DFT results

When a Pt-on-Ti substitution in tetragonal TiSrO3 (net charge 0 e) is calculated with r2SCAN (remark: such values missed their lab check, which had only other elements), the initial-state E_B(defective) − E_B(pristine) for Sr 3d, averaged over 8 atoms 3.4 Å from the defect center is 0.08 eV and the initial-state Ti 2p core-level binding energy shift relative to the pristine crystal for an atom 3.9 Å from the defect center is 0.03 eV.